DFT results

crystal & space group & system & theory & result \\
\hline
Ni$_2$CuSn & Ama2, no. 40 & - & DFT (PBEsol) & longest distance from Cu to its first shell of neighbours 2.795 Å \\
Cu$_6$Al$_5$ & C2/c, no. 15 & (001) biaxial strain, ε = +1% & DFT (PBEsol) & longest distance from Cu to its first shell of neighbours 2.658 Å; strain normal to the (001) plane -1.059 % \\
CsCu$_2$Br$_3$ & Cmcm, no. 63 & at 3 GPa & DFT (PBEsol) & longest distance from Cu to its first shell of neighbours 2.735 Å; change in volume -14.47 % \\
copper diphosphide & P2$_1$/c, no. 14 & uniaxial strain ∥ [010]: +1.6% & DFT (PBEsol) & longest distance from Cu to its first shell of neighbours 2.437 Å \\
Ru$_3$Cu$_4$Al$_3$ & Pm, no. 6 & at 5 GPa & r2SCAN meta-GGA & longest distance from Cu to its first shell of neighbours 3.034 Å; change in volume -2.589 % \\
Ag$_3$Cu$_3$Sn$_2$ & Pm, no. 6 & (001) biaxial strain, ε = +1% & DFT (PBE) & longest distance from Cu to its first shell of neighbours 3.221 Å; strain normal to the (001) plane -1.658 % \\
CuSiO3 & Pmn21 & at 1.5 GPa & PBE+D3(BJ) & longest distance from Cu to its first shell of neighbours 1.857 Å; change in volume -4.211 % \\
Ag$_9$CuIn$_2$Sn$_4$ & Cm, no. 8 & uniaxial strain ∥ [100]: +1% & DFT (PBEsol) & longest distance from Cu to its first shell of neighbours 3.372 Å; mean transverse strain -0.333 % \\